{"compound": "BAs (F-43m) with Be on 3.12% of the B sites (1.1×10²¹ cm⁻³)", "system": "periodic array of neutral dopants, at the undoped r2SCAN lattice, no spin-orbit coupling", "method": "TASK on r2SCAN geometries", "remark": "not checked against measurements", "EV − EF (undoped host with the same number of holes in jellium) [eV]": 0.440}
{"compound": "amorphous oxide of In and Ga in the atomic ratio 1:5", "system": "O atom (bonded to 3 Ga; 3.03 Å from the defect) at an O vacancy holding one H (charge +1; as H on metal; the missing O was bonded to 4 Ga; nearest metals Ga at 1.9 Å, Ga at 2.2 Å, Ga at 2.3 Å, Ga at 2.5 Å and Ga at 3.3 Å)", "method": "HSE06 on r2SCAN geometries", "remark": "such values missed their lab check; a learned potential made the glass", "¹⁷O C_Q [MHz]": 5.10}
{"compound": "baddeleyite-type HfO₂", "system": "oxygen vacancy paired with oxygen-site carbon (VO–CO), on the O site with 4 Hf neighbours at a mean 2.20 Å and the O site with 4 Hf neighbours at a mean 2.20 Å, net spin 1 μB at charge -1 and 0 μB at charge -2, in a metastable form at charge -1", "method": "r2SCAN meta-GGA", "remark": "such barriers missed their lab check, and real ones can be far lower", "classical electron-capture energy barrier from the crossing of the configuration-coordinate curves, initial charge -1 [eV]": 0.01, "Marcus barrier for conduction-band electron capture by the -1 charge state [eV]": 0.00}
{"compound": "C", "space_group": "Fd-3m", "system": "Pd on C's site, charge -1, spin 3/2, about Td symmetry, nucleus: C with 4 C at 1.52 to 1.55 Å, 3.93 Å from the atom with the most spin, mean of 12 alike", "method": "DD-PBE0 on HSE06 geometries", "¹³C isotropic hyperfine parameter a_iso [MHz]": 12.7, "anisotropic ¹³C HFC A_aniso (A∥ = A_iso + 2A_aniso) [MHz]": 1.19, "net unpaired spin inside the atomic Voronoi polyhedron [electrons]": 0.029}
{"compound": "amorphous mixed oxide of indium, gallium and zinc in the atomic proportions 4:2:3", "system": "Ga atom (bonded to 5 O; 3.57 Å from the defect) at an O vacancy (charge 0; the missing O was bonded to 1 In, 1 Ga and 1 Zn; nearest metals Ga at 1.7 Å, Zn at 1.9 Å, In at 2.4 Å, Zn at 3.0 Å and Zn at 3.5 Å)", "method": "r2SCAN meta-GGA", "remark": "not checked against measurements; a learned potential made the glass; with the core hole its sign may differ", "initial-state Ga 1s core-level shift (CLS) from the mean Ga binding energy in the defect-free film [eV]": 0.34, "initial-state Ga 1s core-level binding energy shift relative to the same atom in the defect-free structure [eV]": 0.07}
{"compound": "zirconium interstitial in amorphous Ti₄₇N₃₃O₂₀", "system": "relaxed from the largest voids, mean over sites", "method": "RPBE on r2SCAN geometries", "remark": "the same calculation in r2SCAN missed its lab check; a learned potential made the glass; single hops understate the barrier to diffusion", "minimum single-hop barrier [eV]": 1.56, "insertion energy at the transition state of the easiest hop, with respect to bulk Zr [eV]": 1.05}
{"compound": "HfZrO₄", "space_group": "Pc", "system": "hydrogen at an interstitial site paired with hafnium-site scandium (Hᵢ–Sc_Hf), polar orthorhombic phase, Hf and Zr in alternate (001) planes, charge -1, spin 1/2, about C1 symmetry, nucleus: Zr with 7 O at 2.04 to 2.29 Å, 3.55 Å from the atom with the most spin", "method": "HSE06 hybrid DFT", "remark": "hardly checked against measurements for such a metal; this charge is never the stable one; much of the isotropic part may be the PAW potential's error; the isotropic part is numerically unsure by about 3 MHz; the orbital term is left out, and may be large; the isotropic part lacks core polarization", "⁹¹Zr principal hyperfine coupling constant of smallest magnitude [MHz]": -9.28, "⁹¹Zr hyperfine interaction tensor eigenvalue of second-largest magnitude [MHz]": -10.5, "⁹¹Zr principal hyperfine coupling constant of largest magnitude [MHz]": -11.7}
{"compound": "clean (100) surface of TiN", "system": "C atom (in C9H24N3Zr; bonded to 3 H and N; one of 3 alike) of the adsorbed product of the step Zr(NEtMe)4 → Zr(NEtMe)3* + NEtMe*, coverage 0.86 per nm²", "method": "r2SCAN+rVV10", "remark": "the product may have lower forms", "distance from C to its nearest bonded H neighbour [Å]": 1.09, "maximum C–H bond length [Å]": 1.10, "length of the C–N bond [Å]": 1.46, "height above the topmost non-hydrogen atom of the adsorbate-free surface [Å]": 2.8}
{"compound": "H-covered AlN(0001̄)", "system": "reaction GaCl(g) + H* → GaHCl* (insertion in a surface bond) at a surface N atom, H on three top atoms in four, 1.00 nm² cell", "method": "RPBE//r2SCAN+rVV10", "remark": "not checked against measurements", "E(pre-reaction complex) − E(surface) − E(gas-phase reactant) [eV]": -0.62, "ΔE from reactants at infinite separation to product [eV]": 0.03}
{"compound": "amorphous In-Ga-Zn oxide (In:Ga:Zn = 4:1:1)", "system": "O atom (neighbours In at 2.06 Å (which has 5 O), In at 2.10 Å (6 O), In at 2.15 Å (6 O), In at 2.23 Å (5 O)), defect-free, quenched sample 6, 1 eV broadening, energy scale calibrated to ZnO's measured peak", "method": "r2SCAN with a full core hole", "remark": "such values missed their lab check; a learned potential made the glass", "O K-edge onset energy (σ = 0.25 Mb) [eV]": 532.12, "E_centroid (O K-edge XAS, 528–548 eV) [eV]": 538.44, "O K-edge XANES peak energy (peak 1 of 3) [eV]": 534.3, "O K-edge XAS peak position (peak 2 of 3) [eV]": 539.2, "energy of the 3rd of 3 peaks in the O K-edge XAS spectrum [eV]": 546.6}
{"compound": "Janus monolayer Ge₂SSe of SnS type with Ge–S in the top sublayer and Ge–Se in the bottom sublayer", "system": "in a form with no polar shift, on the polar form's lattice", "method": "DFT (PBEsol)", "remark": "not checked against measurements", "total-energy difference E − E(polar) [meV per 4-atom cell]": 77.36}
{"compound": "GaF3(01-12) at its sixfold site", "system": "ligand transfer F* + TiCl4 → Cl* + TiFCl3, which hands Cl to a top Ga atom (originally bonded to 6 F), 2.01 nm² cell", "method": "HSE06-D3(BJ)//r2SCAN+rVV10", "remark": "not checked against measurements", "energy of the most strongly bound state found relative to the separated reactants [eV]": -1.84, "energy of the separated products relative to the most strongly bound state found [eV]": 1.60}
{"compound": "W_Te defect in a free-standing 2H-MoTe₂ monolayer", "method": "r2SCAN+rVV10", "remark": "not checked against measurements", "neutral formation energy from bcc W and solid Te [eV]": 4.83}
{"compound": "uncovered (110) face of molybdenum", "system": "O atom (in C11H10Co2O5; bonded to C, and to 2 Mo of the surface) of the adsorbed product of the step CCTBA → CO* + C11H10Co2O5* (CCTBA dissociates at its Co-C bond), coverage 0.89 per nm²", "method": "PBEsol ΔSCF on r2SCAN+rVV10 geometries", "remark": "its lab check passed, but had no case like this; the product may have lower forms", "binding energy of the O 1s photoemission line (zero at the Fermi level, calibrated using one measured line) [eV]": 531.51}
{"compound": "NiSi(100) surface", "space_group": "Pnma", "system": "MnP-type structure, axes b < a < c, 15.3 Å slab, relaxed in the 1×1 cell, cut between atomic planes 0.73 Å apart, with Si outermost on both sides, for the Ni atom 0.81 Å below the outermost atom", "method": "r2SCAN meta-GGA", "remark": "may depend on the slab's thickness", "outward relaxation relative to the bulk-terminated position [Å]": -0.03, "lateral atomic relaxation from the bulk-truncated position [Å]": 0.07, "QTAIM atomic charge [e]": -0.60, "nearest Ni–Si separation [Å]": 2.215}
{"compound": "Cr(CO)₄(PF₃)⁻ formation from gaseous Cr(CO)₅(PF₃) by electron-induced dipolar dissociation with loss of CO⁺", "method": "ωB97M-V//ωB97X-D3(BJ)", "remark": "not checked against measurements", "reaction threshold energy from thermochemistry at 0 K [eV]": 13.76}